DFT results

* rhombohedral MgCu3ZnSi in R3m, #160: r²SCAN energy of formation -0.14 eV/atom
* orthorhombic AgNbSiS4 in Amm2, #38: r2SCAN+rVV10 energy of formation -0.82 eV/atom
* monoclinic InVO4 (indium orthovanadate) in P21/c, #14: r²SCAN energy of formation -2.23 eV/atom
* tetragonal ZrVZn in P4mm, #99: r²SCAN energy of formation -0.18 eV/atom